Computed values

1. the reaction SiCl4* → SiCl3* + Cl* on Si-terminated Mo3Si(110) precovered with 8.9 O per nm², 1.35 nm² cell: r2SCAN+rVV10//rev-vdW-DF2 (remark: the same calculation in rev-vdW-DF2 missed its lab check on clean surfaces' barriers; the layer has a lower arrangement that the search missed; the layer rearranges into a higher form than its reference, and a lower one may exist; the clean surface's value is doubtful) energy of the transition state less that on the clean surface, both relative to the gas 0.92 eV
2. reaction Ru(acac)2(CO)2* + O* → Ru(acac)2(CO)* + CO2* on Ru(0001) precovered with 7.5 O per nm², 1.59 nm² cell, acac: acetylacetonate: RPBE//rev-vdW-DF2 (remark: only an estimate, as no saddle converged; the clean surface's cell may differ in width; the clean surface's value is doubtful) energy of the transition state less that on the clean surface, both relative to the gas 2.65 eV
3. reaction Mo(PhEt)2* → Mo(PhEt)* + PhEt* on Mo(321) precovered with 7.8 H per nm², 1.67 nm² cell, PhEt: ethylbenzene: rev-vdW-DF2 (remark: this method missed its lab check on clean surfaces' barriers; DFT didn't follow the whole path) energy of the transition state less that on the clean surface, both relative to the gas 0.89 eV
4. reaction TiCpCl3* → TiCl3* + (Cp)* on Si-terminated C54-TiSi2(111) precovered with 17.6 Ti per nm², 1.36 nm² of surface per periodic cell: optB88-vdW//rev-vdW-DF2 (remark: the same calculation in rev-vdW-DF2 missed its lab check on clean surfaces' barriers; DFT didn't follow the whole path; it binds differently on the clean surface) energy of the transition state less that on the clean surface, both relative to the gas -4.26 eV
5. reaction Ru(acac)3* → Ru(acac)2* + acac* on Al-terminated RuAl(100) precovered with 22.3 Ru per nm², 1.61 nm² cell, acac: acetylacetonate: optB88-vdW//rev-vdW-DF2 (remark: the same calculation in rev-vdW-DF2 missed its lab check on clean surfaces' barriers; the barrier may be too high, as the path starts above the reactants' lowest state; the search may have missed a lower arrangement of the layer; the clean surface's value is doubtful; only an estimate, as no saddle converged; it binds differently on the clean surface) energy of the transition state less that on the clean surface, both relative to the gas -3.43 eV
6. dissociation of adsorbed Co(CH2CHCH2)(CO)3 into adsorbed Co(CH2CHCH2)(CO)2 and CO on the Co/Si-terminated CoSi(100) surface bearing 5.1 I atoms per nm², 1.56 nm² of surface per periodic cell: RPBE//rev-vdW-DF2 (remark: it binds differently on the clean surface; the clean surface's value is doubtful) energy of the transition state less that on the clean surface, both relative to the gas 3.91 eV
7. the reaction Si3H8* → SiH3SiHSiH3* + H* on Si-terminated NiSi2(111) precovered with 15.6 Ni per nm², 1.15 nm² cell: RPBE//rev-vdW-DF2 (remark: the barrier may be far too high, as the path may not begin at the reactant's lowest pose; it binds differently on the clean surface) energy of the transition state less that on the clean surface, both relative to the gas -2.24 eV
8. the reaction Si2Cl6* → 2 SiCl3* on Ni/Si-terminated NiSi(111) precovered with 6.9 CO per nm², 1.16 nm² cell: r2SCAN+rVV10//rev-vdW-DF2 (remark: the same calculation in rev-vdW-DF2 missed its lab check on clean surfaces' barriers; the surface itself rearranges; only an estimate, as no saddle converged; the clean surface's value is doubtful; it binds differently on the clean surface) energy of the transition state less that on the clean surface, both relative to the gas 1.74 eV